DFT results

bare tungsten(110), (cyclopentadienyl)tris(dimethylamido)hafnium adsorbed on a full inhibitor layer of acetylacetone (enol) (bound by Hacac → C5H7O2* + ½ H2; 2.7 per nm²), less one molecule per cell,, simulation cell cross-section 1.48 nm² by r²SCAN+rVV10 -> nearest-neighbor distance from the molecule's C to surface W 2.15 Å, vertical distance of the precursor's Hf above the undisturbed layer's highest heavy atom 1.0 Å, net molecular charge in the adsorbed state (Bader partitioning) -1.14 e
clean RuAl(110) surface, S atom (bonded to 2 Ru and Al of the surface) of reacted H2S (split into S (on Al and Ru) and 2 × H (on Ru)), surface coverage 1.00 nm⁻² by PBEsol ΔSCF on r²SCAN+rVV10 geometries (remark: its lab check passed, but had no case like this; other products may be lower) -> Fermi-referenced S 2p3/2 XPS binding energy calibrated to a single measured peak 161.32 eV
the gas-phase reaction Zr(NMe2)(OMe)3 → ZrH(OMe)3 + MeN=CH2 by transition-state theory on CCSD(T)//PBE0-D3(BJ) (remark: not checked against measurements; the saddle lies below the separated products) -> log10[k∞(200 °C)/s⁻¹] -6.5, log10[k∞(300 °C)/s⁻¹] -3.1, log10[k∞(400 °C)/s⁻¹] -0.7
4H-SiC(0001) slab with H atoms on the remaining surface sites, loss peak (mostly the Si-H stretch of SiH bonded to three C) in the infrared difference spectrum (after less before, reacting groups only, field normal to the surface, 20 cm-1 line width) of the step Cl* + H* → HCl(g) (at two neighbouring top atoms (Si-Cl and Si-H)), supercell cross-section 1.0 nm² by r²SCAN+rVV10 (remark: not checked against measurements; the product may have lower forms) -> lost infrared intensity, normalised to one cell and quoted for a single line of matching height 13 km/mol
splitting of surface-bound MoOBr into surface-bound MoO and one bromine adatom on the (001) face of beta-Mo$_{2}$N terminated by molybdenum and nitrogen by harmonic transition-state theory on RPBE//rev-vdW-DF2 (remark: the saddle has no imaginary mode on a rigid slab) -> log₁₀ of the forward rate constant k$_{f}$ (s⁻¹) at 200 °C 3.9, log₁₀ of the forward rate constant k$_{f}$ (s⁻¹) at 300 °C 5.5, log₁₀ of the forward rate constant k$_{f}$ (s⁻¹) at 400 °C 6.6, common logarithm of the rate constant of the back reaction in s⁻¹ per site, at 300 °C and unit coverages 12.2
B-doped silica glass with B/Si = 4/15 (simulated as Si$_{30}$B$_{8}$O$_{72}$), reaction B-O + HF → B-F + H-O of one molecule with one B-O bond, for cleavage of one typical 1.36 Å bond between the B under attack (bound to 3 O) and the departing O (bound to 1 B and 1 Si, bond angle 145°) by r²SCAN+rVV10 (remark: not checked against measurements; the glass is a bond-switching model) -> insertion energy of the intact molecule from the gas phase to a site beside the bond in the empty glass -0.48 eV
rutile TiO2 with 5 Zr for Ti in 8 formula units, one quasi-random cell, stress-free, space group Imm2, the ideal rutile cell's axes a ≤ b by r²SCAN+rVV10 (remark: this method missed its lab check; the cell is polar, so this may be a frozen ferroelectric's response; undoped rutile TiO2 comes out much too soft) -> frequency of the soft mode polarized along a 178 cm-1, soft-mode frequency ω$_{s}$ in the b direction 178 cm-1, polar soft-mode frequency ω$_{SM}$ along c 181 cm-1, proportion of the ionic dielectric response along a arising from the soft phonon 0.42, soft-mode fraction of the ionic dielectric constant along b 0.42, relative weight of the soft mode in the phonon part of the permittivity (E ∥ c) 0.22
amorphous In-Ga-Zn oxide (In:Ga:Zn = 1:3:6), O atom (bonded to 1 In, 1 Ga and 1 Zn; 3.25 Å from the defect) at interstitial H (charge -1; as H on metal; nearest metals Zn at 1.7 Å, Zn at 1.7 Å, Ga at 2.6 Å, Zn at 2.7 Å and Ga at 3.0 Å) by LAK on r²SCAN geometries (remark: such values missed their lab check; a learned potential made the glass; usually not the lowest form at this charge; the sign means little, as η is near 1) -> electric quadrupole coupling constant C_Q of the O-17 nucleus 3.94 MHz